Relaxed structures from a DFT study of Al on Zn's site next to Cu on Zn's site in ZnO (P63mc)

They can include metastable forms and reference structures, such as a clean host or a free molecule. Learned potentials proposed many of the starting structures, and made any amorphous part.

A periodic cell (AlCuO150Zn148, charge +1, net moment 1 μB), relaxed in HSE06:
300
Lattice="16.2469 0 0 -8.1234 14.0702 0 0 0 15.663" pbc="T T T"
Zn 1.628 4.643 0.019
Zn 11.372 4.69 -0.001
Zn 3.257 7.493 0.008
Cu 0.118 7.573 -0.001
Zn -1.664 10.346 0.018
Zn 1.618 10.332 0.007
O 0.031 7.521 1.914
O -0.003 1.88 1.981
O 3.247 1.874 1.981
O 6.499 1.877 1.978
O 9.752 1.881 1.978
O 13.003 1.889 1.98
O -1.613 4.717 1.951
O 1.625 4.684 1.994
O 4.874 4.689 1.981
O 8.129 4.692 1.978
O 11.383 4.696 1.978
O -3.221 7.501 1.951
O 3.255 7.503 1.986
O 6.504 7.502 1.979
O 9.762 7.503 1.98
O -4.872 10.314 1.98
O -1.63 10.322 1.993
O 1.626 10.324 1.985
O 4.871 10.317 1.981
O 8.122 10.316 1.981
O -6.501 13.132 1.978
O -3.252 13.132 1.981
O -0.001 13.134 1.981
O 3.249 13.139 1.979
O 6.496 13.133 1.981
Zn 1.623 0.937 2.607
Zn 4.875 0.939 2.605
Zn 8.126 0.943 2.603
Zn 11.377 0.945 2.605
Zn 14.62 0.937 2.608
Zn 3.257 3.746 2.616
Zn -0.004 3.751 2.611
Zn 6.504 3.753 2.603
Zn 9.754 3.756 2.606
Zn 13.01 3.764 2.602
Zn -1.597 6.582 2.598
Zn 1.64 6.56 2.607
Zn 4.883 6.563 2.611
Zn 8.131 6.567 2.605
Zn 11.389 6.572 2.602
Zn -3.253 9.378 2.61
Zn 0.002 9.396 2.607
Zn 3.25 9.381 2.613
Zn 6.497 9.379 2.606
Zn 9.746 9.38 2.608
Zn -4.877 12.194 2.607
Zn -1.627 12.204 2.615
Zn 1.626 12.204 2.611
Zn 4.871 12.194 2.606
Zn 8.121 12.193 2.605
O 1.623 0.939 4.593
O 4.874 0.939 4.591
O 8.126 0.94 4.59
O 11.377 0.942 4.592
O 14.622 0.941 4.594
O -0.002 3.756 4.594
O 3.249 3.754 4.6
O 6.501 3.754 4.59
O 9.755 3.757 4.592
O 13.007 3.762 4.587
O -1.61 6.575 4.578
O 1.622 6.568 4.589
O 4.874 6.567 4.596
O 8.129 6.568 4.592
O 11.385 6.57 4.587
O -3.247 9.377 4.594
O 0 9.377 4.588
O 3.246 9.379 4.598
O 6.497 9.379 4.592
O 9.75 9.38 4.594
O -4.875 12.192 4.593
O -1.624 12.193 4.6
O 1.625 12.195 4.596
O 4.872 12.194 4.592
O 8.122 12.194 4.591
Zn 0 1.877 5.218
Zn 3.249 1.874 5.217
Zn 6.5 1.877 5.213
Zn 9.75 1.878 5.213
Zn 12.999 1.882 5.215
Zn -1.621 4.698 5.22
Zn 1.625 4.691 5.221
Zn 4.878 4.69 5.219
Zn 8.126 4.691 5.213
Zn 11.378 4.694 5.216
Zn -3.241 7.505 5.22
Zn 0.01 7.51 5.231
Zn 3.252 7.504 5.222
Zn 6.502 7.504 5.217
Zn 9.754 7.503 5.215
Zn -4.874 10.318 5.218
Zn -1.624 10.319 5.221
Zn 1.625 10.321 5.221
Zn 4.874 10.318 5.217
Zn 8.122 10.318 5.214
Zn -6.501 13.132 5.214
Zn -3.252 13.134 5.216
Zn 0.001 13.136 5.218
Zn 3.251 13.136 5.217
Zn 6.497 13.132 5.214
O -0.001 1.88 7.208
O 3.248 1.876 7.204
O 6.499 1.877 7.2
O 9.749 1.877 7.201
O 12.997 1.882 7.205
O -1.623 4.695 7.21
O 1.621 4.694 7.213
O 4.874 4.691 7.206
O 8.124 4.691 7.201
O 11.378 4.694 7.208
O -3.245 7.504 7.21
O 0.003 7.506 7.217
O 3.245 7.502 7.211
O 6.498 7.503 7.205
O 9.753 7.502 7.205
O -4.872 10.316 7.208
O -1.623 10.314 7.213
O 1.62 10.316 7.211
O 4.87 10.316 7.205
O 8.122 10.317 7.202
O -6.501 13.132 7.202
O -3.251 13.132 7.204
O 0.001 13.132 7.206
O 3.248 13.133 7.205
O 6.496 13.132 7.202
Zn 1.624 0.936 7.824
Zn 4.875 0.939 7.823
Zn 8.123 0.94 7.823
Zn 11.372 0.939 7.823
Zn 14.62 0.935 7.822
Zn 0 3.75 7.831
Zn 3.252 3.75 7.823
Zn 6.5 3.752 7.823
Zn 9.747 3.752 7.82
Zn 12.998 3.752 7.829
Zn -1.622 6.568 7.822
Zn 1.628 6.566 7.84
Zn 4.875 6.566 7.829
Zn 8.123 6.566 7.823
Zn 11.373 6.568 7.829
Zn -3.251 9.382 7.831
Zn 0.001 9.383 7.84
Zn 3.249 9.38 7.831
Zn 6.497 9.38 7.825
Zn 9.745 9.381 7.822
Zn -4.877 12.196 7.824
Zn -1.626 12.198 7.822
Zn 1.625 12.196 7.828
Zn 4.873 12.193 7.825
Zn 8.121 12.193 7.823
O 1.62 0.938 9.814
O 4.873 0.938 9.811
O 8.123 0.938 9.811
O 11.374 0.939 9.814
O 14.619 0.936 9.812
O -0.011 3.757 9.832
O 3.246 3.752 9.813
O 6.498 3.752 9.812
O 9.749 3.753 9.81
O 13.007 3.759 9.83
O -1.623 6.568 9.823
O 1.61 6.57 9.842
O 4.866 6.567 9.82
O 8.124 6.567 9.814
O 11.383 6.572 9.83
O -3.251 9.369 9.832
O -0.004 9.367 9.841
O 3.242 9.376 9.823
O 6.494 9.379 9.814
O 9.745 9.379 9.812
O -4.877 12.191 9.814
O -1.627 12.193 9.813
O 1.621 12.188 9.82
O 4.87 12.191 9.814
O 8.12 12.193 9.811
Zn -0.004 1.867 10.431
Zn 3.249 1.873 10.433
Zn 6.498 1.876 10.435
Zn 9.746 1.876 10.433
Zn 12.997 1.871 10.431
Zn -1.625 4.695 10.421
Zn 1.63 4.683 10.434
Zn 4.875 4.687 10.434
Zn 8.121 4.689 10.433
Zn 11.366 4.687 10.429
Zn -3.246 7.502 10.421
Zn -0.006 7.501 10.435
Zn 3.25 7.505 10.445
Zn 6.497 7.504 10.434
Zn 9.743 7.507 10.431
Zn -4.884 10.32 10.431
Zn -1.629 10.328 10.434
Zn 1.625 10.319 10.445
Zn 4.871 10.317 10.436
Zn 8.117 10.318 10.433
Zn -6.503 13.13 10.433
Zn -3.253 13.134 10.432
Zn -0.002 13.135 10.434
Zn 3.248 13.132 10.434
Zn 6.495 13.128 10.433
O -0.018 1.899 12.422
O 3.24 1.874 12.42
O 6.497 1.876 12.422
O 9.752 1.878 12.42
O 13.009 1.904 12.423
O 1.613 4.689 12.425
O 4.868 4.691 12.422
O 8.127 4.694 12.42
O 11.383 4.696 12.418
O 3.206 7.493 12.441
O 6.495 7.501 12.423
O 9.778 7.501 12.423
O -4.864 10.292 12.422
O -1.632 10.31 12.424
O 1.593 10.287 12.44
O 4.859 10.31 12.426
O 8.119 10.313 12.421
O -6.504 13.13 12.422
O -3.257 13.127 12.42
O -0.003 13.127 12.422
O 3.244 13.131 12.423
O 6.492 13.132 12.421
O -1.624 4.865 12.471
O -3.099 7.419 12.471
O -0.152 7.417 12.497
Zn 1.615 0.938 13.043
Zn 4.87 0.937 13.043
Zn 8.124 0.939 13.044
Zn 11.377 0.941 13.043
Zn 3.253 3.744 13.047
Zn 6.499 3.753 13.044
Zn 9.745 3.751 13.044
Zn 4.867 6.565 13.046
Zn 8.128 6.569 13.043
Zn 6.492 9.379 13.048
Zn -4.879 12.187 13.043
Zn -1.631 12.202 13.047
Zn 1.62 12.19 13.045
Zn 4.869 12.19 13.048
Zn 8.117 12.191 13.047
Zn 14.617 0.931 13.05
Zn 0.005 3.753 13.054
Zn 12.987 3.76 13.055
Zn 1.616 6.538 13.073
Al -1.632 6.563 13.051
Zn 11.374 6.554 13.055
Zn -3.247 9.386 13.054
Zn -0.03 9.389 13.072
Zn 3.243 9.377 13.059
Zn 9.739 9.381 13.05
O -1.644 6.556 14.827
O 1.617 0.938 15.028
O 4.873 0.938 15.028
O 8.125 0.94 15.029
O 11.377 0.944 15.028
O 14.616 0.935 15.032
O -0.01 3.749 15.026
O 3.251 3.742 15.031
O 6.501 3.754 15.029
O 9.755 3.757 15.028
O 13.007 3.764 15.026
O 4.871 6.562 15.03
O 8.13 6.568 15.028
O 11.387 6.57 15.026
O -3.258 9.374 15.026
O 3.226 9.368 15.042
O 6.488 9.377 15.033
O 9.741 9.377 15.032
O -4.879 12.189 15.028
O -1.633 12.203 15.031
O 1.619 12.195 15.03
O 4.865 12.188 15.033
O 8.117 12.191 15.032
O 1.618 6.518 15.062
O -0.046 9.401 15.06
Zn -1.617 4.705 15.642
Zn -3.233 7.504 15.642
Zn -0.008 1.865 15.661
Zn 3.248 1.865 15.659
Zn 6.498 1.877 15.655
Zn 9.749 1.878 15.656
Zn 12.998 1.88 15.66
Zn 4.876 4.684 15.659
Zn 8.125 4.691 15.656
Zn 6.501 7.5 15.656
Zn 9.751 7.504 15.66
Zn -4.888 10.318 15.661
Zn 4.863 10.312 15.66
Zn 8.113 10.315 15.659
Zn -6.505 13.129 15.655
Zn -3.26 13.138 15.659
Zn -0.005 13.138 15.659
Zn 3.246 13.137 15.656
Zn 6.491 13.126 15.659

A periodic cell (AlCuO150Zn148), relaxed in HSE06:
300
Lattice="16.2469 0 0 -8.1234 14.0702 0 0 0 15.663" pbc="T T T"
Zn -4.879 10.326 0.003
Zn 1.619 10.317 0.001
Zn 4.883 10.297 0.009
Zn 8.109 10.321 0.004
Zn -6.524 13.191 0.001
Cu 0.122 2.22 0.234
O 6.484 13.105 1.796
O 3.265 1.873 1.989
O 6.506 1.876 1.982
O 9.745 1.875 1.983
O 12.99 1.863 1.982
O -1.624 4.69 1.981
O 1.629 4.697 1.981
O 4.878 4.691 1.982
O 8.127 4.691 1.983
O 11.376 4.687 1.979
O -3.252 7.504 1.984
O 0 7.506 1.979
O 3.254 7.509 1.982
O 6.501 7.503 1.984
O 9.746 7.507 1.981
O -4.877 10.31 1.987
O -1.626 10.317 1.983
O 1.627 10.318 1.985
O 4.878 10.314 1.986
O 8.114 10.32 1.981
O -6.505 13.11 1.981
O -3.252 13.127 1.979
O 0.004 13.129 1.98
O 3.257 13.128 1.975
O 0.007 1.82 2.151
Zn 1.658 0.918 2.618
Zn 4.883 0.935 2.603
Zn 8.123 0.936 2.608
Zn 11.363 0.94 2.607
Zn 14.607 0.927 2.586
Zn 0.004 3.738 2.596
Zn 3.248 3.749 2.6
Zn 13.004 3.747 2.599
Zn 6.5 3.75 2.605
Zn 9.751 3.752 2.606
Zn -1.623 6.563 2.601
Zn 1.624 6.566 2.602
Zn 4.873 6.562 2.607
Zn 8.126 6.563 2.61
Zn 11.373 6.563 2.603
Zn -3.248 9.377 2.609
Zn -0.002 9.378 2.606
Zn 3.244 9.376 2.615
Zn 6.499 9.368 2.619
Zn 9.747 9.378 2.611
Zn -4.871 12.186 2.605
Zn -1.626 12.194 2.603
Zn 1.623 12.193 2.608
Zn 4.861 12.181 2.601
Zn 8.126 12.192 2.596
O 1.642 0.92 4.614
O 4.882 0.933 4.592
O 8.126 0.934 4.595
O 11.368 0.931 4.591
O 14.603 0.906 4.577
O 9.749 3.749 4.593
O 12.997 3.746 4.587
O -0.001 3.756 4.596
O 3.252 3.751 4.59
O 6.502 3.751 4.592
O -1.626 6.567 4.59
O 1.627 6.57 4.59
O 4.876 6.569 4.594
O 8.123 6.567 4.596
O 11.37 6.565 4.591
O -3.25 9.38 4.596
O 0.001 9.382 4.592
O 3.251 9.384 4.598
O 6.498 9.38 4.599
O 9.743 9.382 4.595
O -4.876 12.187 4.592
O -1.624 12.193 4.591
O 1.629 12.193 4.593
O 4.882 12.194 4.57
O 8.107 12.195 4.569
Zn -0.003 1.864 5.171
Zn 3.257 1.875 5.216
Zn 6.501 1.874 5.217
Zn 9.748 1.874 5.221
Zn 12.996 1.87 5.209
Zn -1.625 4.688 5.21
Zn 1.625 4.688 5.208
Zn 4.875 4.689 5.212
Zn 8.125 4.688 5.218
Zn 11.375 4.688 5.214
Zn -3.25 7.502 5.215
Zn -0.001 7.503 5.211
Zn 3.25 7.503 5.218
Zn 6.499 7.501 5.225
Zn 9.749 7.504 5.221
Zn -4.874 10.314 5.222
Zn -1.625 10.318 5.218
Zn 1.622 10.318 5.223
Zn 4.874 10.318 5.223
Zn 8.121 10.32 5.221
Zn -6.501 13.12 5.218
Zn -3.251 13.129 5.217
Zn 0 13.13 5.22
Zn 3.252 13.13 5.219
Zn 6.495 13.125 5.24
O -0.005 1.869 7.173
O 3.252 1.874 7.202
O 6.5 1.874 7.204
O 9.75 1.873 7.208
O 12.994 1.871 7.195
O -1.629 4.69 7.198
O 1.626 4.691 7.197
O 4.878 4.692 7.199
O 8.125 4.69 7.204
O 11.371 4.69 7.2
O -3.253 7.505 7.201
O -0.001 7.507 7.197
O 3.251 7.508 7.204
O 6.499 7.508 7.211
O 9.747 7.506 7.207
O -4.877 10.318 7.209
O -1.626 10.319 7.205
O 1.626 10.32 7.209
O 4.875 10.321 7.207
O 8.121 10.319 7.206
O -6.505 13.122 7.203
O -3.252 13.129 7.204
O 0.001 13.13 7.207
O 3.252 13.129 7.204
O 6.496 13.123 7.214
Zn 1.619 0.937 7.809
Zn 4.874 0.936 7.828
Zn 8.123 0.937 7.831
Zn 11.375 0.936 7.835
Zn 14.624 0.942 7.816
Zn 0 3.743 7.804
Zn 12.995 3.748 7.82
Zn 3.251 3.751 7.817
Zn 6.499 3.751 7.827
Zn 9.749 3.751 7.828
Zn -1.625 6.566 7.818
Zn 1.623 6.566 7.819
Zn 4.873 6.564 7.828
Zn 8.124 6.564 7.83
Zn 11.373 6.565 7.828
Zn -3.251 9.38 7.829
Zn -0.002 9.379 7.829
Zn 3.249 9.38 7.834
Zn 6.498 9.382 7.838
Zn 9.746 9.381 7.835
Zn -4.876 12.195 7.834
Zn -1.627 12.194 7.831
Zn 1.625 12.195 7.835
Zn 4.87 12.192 7.844
Zn 8.125 12.191 7.843
O 1.621 0.935 9.797
O 4.873 0.937 9.813
O 8.123 0.938 9.818
O 11.376 0.934 9.823
O 14.618 0.936 9.799
O -0.001 3.749 9.793
O 12.992 3.745 9.806
O 3.254 3.751 9.8
O 6.5 3.751 9.813
O 9.749 3.751 9.815
O -1.626 6.572 9.803
O 1.623 6.573 9.803
O 4.873 6.567 9.814
O 8.124 6.566 9.817
O 11.372 6.566 9.815
O -3.253 9.383 9.816
O -0.002 9.383 9.816
O 3.252 9.383 9.822
O 6.498 9.385 9.828
O 9.743 9.383 9.824
O -4.88 12.198 9.821
O -1.628 12.196 9.818
O 1.627 12.198 9.824
O 4.87 12.193 9.829
O 8.122 12.194 9.826
Zn -0.003 1.873 10.426
Zn 3.242 1.876 10.432
Zn 6.494 1.876 10.441
Zn 9.749 1.876 10.44
Zn 13.005 1.875 10.449
Zn -1.627 4.691 10.413
Zn 1.626 4.691 10.412
Zn 4.872 4.687 10.436
Zn 8.123 4.688 10.438
Zn 11.375 4.688 10.438
Zn -3.249 7.505 10.438
Zn -0.002 7.503 10.437
Zn 3.246 7.501 10.438
Zn 6.498 7.501 10.438
Zn 9.749 7.504 10.441
Zn -4.875 10.323 10.443
Zn -1.627 10.319 10.441
Zn 1.622 10.318 10.44
Zn -3.253 13.135 10.445
Zn -0.004 13.133 10.443
Zn 6.498 13.141 10.435
Zn 4.872 10.319 10.453
Zn 8.124 10.322 10.455
Zn -6.501 13.143 10.451
Zn 3.248 13.134 10.456
O -0.018 1.869 12.404
O 3.24 1.88 12.411
O 6.495 1.875 12.426
O 9.751 1.873 12.426
O 13.013 1.871 12.435
O -1.64 4.7 12.39
O 1.637 4.698 12.389
O 4.877 4.692 12.421
O 8.125 4.689 12.425
O 11.373 4.69 12.425
O -3.252 7.509 12.424
O -0.001 7.504 12.423
O 3.25 7.509 12.425
O 6.499 7.506 12.426
O 9.748 7.509 12.429
O -4.878 10.326 12.43
O -1.627 10.322 12.427
O 1.622 10.32 12.429
O 4.873 10.33 12.449
O -6.518 13.135 12.44
O -3.258 13.135 12.432
O -0.001 13.131 12.431
O 6.496 13.132 12.42
O 8.121 10.333 12.452
O 3.26 13.128 12.454
Zn 8.12 0.941 13.05
Zn -0.001 3.754 12.996
Zn 3.244 3.752 13.042
Zn 6.497 3.751 13.049
Zn 9.75 3.751 13.048
Zn 13.006 3.753 13.043
Zn -1.626 6.56 13.049
Zn 1.622 6.558 13.047
Zn 4.871 6.563 13.048
Zn 8.124 6.563 13.048
Zn 11.375 6.565 13.048
Zn -3.252 9.383 13.049
Zn -0.006 9.377 13.049
Zn 3.242 9.378 13.048
Zn 6.498 9.374 13.049
Zn 4.888 12.204 13.047
Zn 8.113 12.211 13.043
Zn 4.857 0.948 13.055
Zn 11.381 0.949 13.056
Zn 14.643 0.941 13.097
Zn 1.604 0.963 13.087
Zn 9.752 9.383 13.05
Zn -4.887 12.206 13.058
Zn -1.633 12.199 13.052
Zn 1.62 12.193 13.052
O -0.001 3.897 14.927
O 14.486 0.688 15.048
O 1.656 0.925 15.023
O 4.876 0.943 15.038
O 8.125 0.936 15.035
O 11.366 0.939 15.04
O 13.001 3.729 15.032
O 3.263 3.764 15.026
O 6.506 3.755 15.036
O 9.751 3.753 15.034
O -1.64 6.581 15.033
O 1.638 6.591 15.032
O 4.879 6.574 15.034
O 8.127 6.57 15.034
O 11.367 6.567 15.036
O -3.26 9.389 15.037
O -0.002 9.386 15.036
O 3.261 9.403 15.038
O 6.5 9.38 15.037
O 9.727 9.404 15.041
O -4.916 12.194 15.045
O -1.632 12.199 15.04
O 1.651 12.197 15.042
O 5.007 12.234 15.102
O 7.955 12.27 15.096
Zn 1.629 4.694 15.649
Zn 3.22 1.881 15.656
Zn 6.495 1.876 15.657
Zn 9.745 1.879 15.658
Zn 13.029 1.859 15.656
Zn -1.621 4.687 15.653
Zn 4.878 4.691 15.657
Zn 8.128 4.691 15.659
Zn 11.382 4.684 15.654
Zn -3.255 7.511 15.66
Zn -0.003 7.498 15.651
Zn 3.255 7.512 15.658
Zn 6.503 7.496 15.661
Zn 9.748 7.512 15.658
Zn -1.631 10.32 15.659
Zn -3.273 13.139 15.651
Zn 0.001 13.131 15.656
Al 6.475 13.124 15.655
Zn 3.257 13.151 15.658

A periodic cell (AlCuO150Zn148, charge +1, net moment 1 μB), relaxed in DD-r2SCAN (23.1% exact exchange):
300
Lattice="16.1289 0 0 -8.0644 13.968 0 0 0 15.5288" pbc="T T T"
Zn -0.008 1.852 -0.001
Zn 1.616 4.61 0.019
Zn 11.29 4.656 0
Zn 3.229 7.436 0.006
Cu 0.098 7.507 0.005
Zn -4.852 10.242 -0.001
Zn -1.652 10.27 0.019
Zn 1.602 10.253 0.006
O -1.601 4.684 1.942
O -3.196 7.446 1.942
O 0.028 7.466 1.907
O -0.004 1.867 1.967
O 3.223 1.861 1.966
O 6.452 1.863 1.962
O 9.681 1.868 1.963
O 12.909 1.876 1.966
O 1.612 4.65 1.98
O 4.838 4.655 1.966
O 8.071 4.658 1.963
O 11.301 4.663 1.965
O 3.229 7.448 1.971
O 6.457 7.447 1.964
O 9.692 7.448 1.966
O -4.837 10.238 1.967
O -1.618 10.246 1.979
O 1.613 10.248 1.971
O 4.834 10.241 1.967
O 8.063 10.241 1.966
O -6.454 13.036 1.963
O -3.229 13.036 1.966
O -0.002 13.038 1.966
O 3.226 13.043 1.964
O 6.448 13.038 1.966
Zn 1.61 0.93 2.585
Zn 4.839 0.932 2.582
Zn 8.067 0.936 2.58
Zn 11.295 0.938 2.583
Zn 14.514 0.93 2.587
Zn -0.004 3.724 2.592
Zn 3.232 3.719 2.594
Zn 6.456 3.726 2.58
Zn 9.684 3.729 2.584
Zn 12.916 3.737 2.583
Zn -1.584 6.535 2.587
Zn 1.626 6.512 2.589
Zn 4.847 6.516 2.588
Zn 8.072 6.52 2.583
Zn 11.307 6.524 2.583
Zn -3.229 9.309 2.592
Zn 0.001 9.327 2.588
Zn 3.225 9.312 2.59
Zn 6.449 9.31 2.583
Zn 9.675 9.312 2.587
Zn -4.842 12.105 2.585
Zn -1.615 12.115 2.593
Zn 1.614 12.115 2.588
Zn 4.835 12.105 2.583
Zn 8.062 12.105 2.582
O -1.598 6.527 4.55
O 1.61 0.932 4.556
O 4.839 0.932 4.553
O 8.067 0.933 4.552
O 11.294 0.936 4.554
O 14.516 0.934 4.558
O -0.002 3.729 4.56
O 3.225 3.727 4.563
O 6.454 3.727 4.552
O 9.685 3.73 4.555
O 12.913 3.735 4.553
O 1.61 6.52 4.555
O 4.839 6.519 4.558
O 8.07 6.521 4.554
O 11.303 6.523 4.553
O -3.223 9.308 4.56
O 0 9.309 4.555
O 3.222 9.31 4.561
O 6.449 9.311 4.554
O 9.679 9.311 4.557
O -4.839 12.104 4.556
O -1.612 12.105 4.563
O 1.613 12.106 4.558
O 4.836 12.105 4.554
O 8.063 12.105 4.553
Zn 0 1.863 5.175
Zn 3.226 1.86 5.172
Zn 6.453 1.864 5.168
Zn 9.679 1.865 5.168
Zn 12.905 1.869 5.172
Zn -1.609 4.663 5.181
Zn 1.614 4.657 5.18
Zn 4.843 4.656 5.173
Zn 8.067 4.657 5.169
Zn 11.295 4.659 5.174
Zn 3.228 7.449 5.178
Zn 6.455 7.449 5.172
Zn 9.683 7.448 5.172
Zn -3.218 7.45 5.181
Zn 0.01 7.456 5.193
Zn -4.839 10.243 5.175
Zn -1.612 10.244 5.18
Zn 1.613 10.246 5.178
Zn 4.838 10.243 5.172
Zn 8.063 10.243 5.169
Zn -6.454 13.036 5.17
Zn -3.228 13.039 5.172
Zn 0.001 13.041 5.173
Zn 3.227 13.04 5.172
Zn 6.45 13.036 5.169
O -0.001 1.866 7.149
O 3.224 1.862 7.144
O 6.451 1.863 7.14
O 9.678 1.864 7.141
O 12.903 1.868 7.147
O 4.839 4.657 7.146
O 8.065 4.657 7.141
O 6.451 7.449 7.145
O 9.682 7.447 7.147
O -4.836 10.241 7.149
O 4.835 10.241 7.145
O 8.062 10.242 7.142
O -6.454 13.036 7.142
O -3.228 13.036 7.144
O 0.001 13.037 7.146
O 3.224 13.038 7.145
O 6.449 13.036 7.142
O -1.611 4.66 7.156
O 1.609 4.66 7.156
O 11.295 4.66 7.151
O -3.222 7.45 7.156
O 3.222 7.447 7.153
O 0.003 7.452 7.163
O -1.612 10.239 7.156
O 1.608 10.242 7.153
Zn 1.613 0.929 7.757
Zn 4.84 0.932 7.756
Zn 8.064 0.934 7.756
Zn 11.289 0.932 7.756
Zn 14.514 0.928 7.755
Zn 0.001 3.723 7.767
Zn 3.229 3.723 7.756
Zn 6.453 3.724 7.756
Zn 9.676 3.725 7.753
Zn 12.904 3.724 7.766
Zn -1.61 6.521 7.762
Zn 1.617 6.518 7.777
Zn 4.84 6.518 7.762
Zn 8.064 6.518 7.756
Zn 11.29 6.52 7.766
Zn -3.228 9.315 7.767
Zn 0.001 9.316 7.777
Zn 3.225 9.312 7.764
Zn 6.449 9.312 7.758
Zn 9.673 9.313 7.755
Zn -4.841 12.108 7.757
Zn -1.614 12.11 7.756
Zn 1.613 12.108 7.762
Zn 4.837 12.105 7.757
Zn 8.062 12.105 7.756
O 1.609 0.931 9.732
O 4.838 0.931 9.729
O 8.064 0.932 9.729
O 11.291 0.932 9.732
O 14.513 0.929 9.73
O 3.224 3.724 9.731
O 6.451 3.725 9.729
O 9.678 3.726 9.728
O -1.61 6.521 9.747
O 4.832 6.519 9.738
O 8.065 6.519 9.732
O 3.219 9.309 9.74
O 6.447 9.31 9.731
O 9.673 9.311 9.73
O -4.841 12.103 9.732
O -1.615 12.105 9.731
O 1.61 12.1 9.738
O 4.834 12.103 9.731
O 8.061 12.104 9.729
O -0.01 3.729 9.753
O 12.912 3.731 9.751
O 1.6 6.522 9.762
O 11.3 6.524 9.751
O -3.228 9.302 9.753
O -0.004 9.3 9.762
Zn -0.003 1.852 10.342
Zn 3.226 1.859 10.343
Zn 6.451 1.862 10.345
Zn 9.675 1.862 10.344
Zn 12.902 1.856 10.343
Zn 1.62 4.648 10.346
Zn -1.613 4.659 10.335
Zn 4.84 4.653 10.345
Zn 8.062 4.655 10.344
Zn 11.282 4.652 10.342
Zn -3.223 7.449 10.335
Zn -0.003 7.449 10.349
Zn 6.45 7.449 10.345
Zn 9.671 7.453 10.343
Zn -4.849 10.246 10.342
Zn 4.836 10.242 10.347
Zn 8.058 10.243 10.343
Zn -1.617 10.254 10.346
Zn -6.456 13.035 10.344
Zn -3.229 13.04 10.343
Zn -0.002 13.04 10.345
Zn 3.224 13.037 10.345
Zn 6.448 13.032 10.343
Zn 3.228 7.451 10.356
Zn 1.614 10.246 10.356
O -0.018 1.883 12.318
O 3.216 1.86 12.315
O 6.45 1.862 12.317
O 9.682 1.865 12.316
O 12.916 1.889 12.319
O 1.6 4.655 12.321
O 4.832 4.657 12.318
O 8.068 4.66 12.316
O 11.302 4.663 12.315
O 3.185 7.44 12.335
O 6.448 7.447 12.319
O 9.706 7.448 12.319
O -4.83 10.218 12.318
O -1.621 10.234 12.321
O 1.584 10.213 12.335
O 4.825 10.236 12.321
O 8.06 10.239 12.317
O -6.457 13.034 12.318
O -3.233 13.031 12.315
O -0.003 13.032 12.317
O 3.221 13.036 12.319
O 6.445 13.036 12.317
O -1.612 4.827 12.368
O -3.077 7.366 12.368
O -0.147 7.365 12.392
Zn 1.603 0.931 12.932
Zn 4.835 0.93 12.931
Zn 8.066 0.932 12.932
Zn 11.295 0.935 12.931
Zn 14.511 0.922 12.94
Zn 0.003 3.724 12.941
Zn 3.228 3.717 12.935
Zn 6.452 3.726 12.932
Zn 9.676 3.725 12.932
Zn 12.896 3.732 12.942
Al -1.618 6.516 12.94
Zn 4.832 6.518 12.934
Zn 8.069 6.522 12.931
Zn 11.292 6.51 12.942
Zn -3.225 9.316 12.941
Zn 3.22 9.309 12.947
Zn 6.445 9.311 12.937
Zn 9.667 9.313 12.94
Zn -4.844 12.098 12.932
Zn -1.619 12.112 12.935
Zn 1.609 12.101 12.934
Zn 4.834 12.101 12.937
Zn 8.058 12.102 12.936
Zn 1.606 6.492 12.96
Zn -0.027 9.32 12.959
O -1.626 6.511 14.708
O 1.605 0.931 14.902
O 4.838 0.931 14.901
O 8.067 0.934 14.903
O 11.295 0.937 14.901
O 14.509 0.928 14.906
O -0.012 3.722 14.899
O 3.228 3.715 14.904
O 6.454 3.727 14.903
O 9.685 3.73 14.902
O 12.915 3.739 14.9
O 1.603 6.471 14.932
O 4.834 6.515 14.903
O 8.071 6.52 14.901
O 11.307 6.523 14.9
O -3.234 9.304 14.899
O -0.047 9.329 14.931
O 3.201 9.298 14.915
O 6.44 9.308 14.906
O 9.671 9.309 14.906
O -4.843 12.1 14.902
O -1.621 12.113 14.904
O 1.607 12.105 14.903
O 4.829 12.098 14.906
O 8.057 12.102 14.905
Zn 3.225 1.851 15.525
Zn 6.451 1.863 15.52
Zn 9.678 1.865 15.522
Zn 12.904 1.867 15.527
Zn -1.605 4.671 15.515
Zn 4.84 4.65 15.525
Zn 8.066 4.656 15.522
Zn -3.209 7.45 15.515
Zn 6.453 7.445 15.522
Zn 9.681 7.448 15.527
Zn 4.825 10.236 15.526
Zn 8.054 10.24 15.526
Zn -6.458 13.034 15.521
Zn -3.236 13.042 15.525
Zn -0.005 13.042 15.525
Zn 3.222 13.041 15.522
Zn 6.443 13.03 15.526
